Ir solute in trigonal Ta2N in P-31m (rich limits set by the pure elements or spontaneous vacancies, ignoring other compounds) was studied in DFT-r2SCAN (remark: not checked against measurements; a lower, disordered structure isn't counted; this route is in doubt), where its equilibrium interstitial diffusion activation energy Q in the Ta-rich limit, measured from its lowest-energy site equals 4.99 eV and its equilibrium interstitial diffusion activation energy Q in the N-rich limit, measured from its lowest-energy site equals 6.53 eV.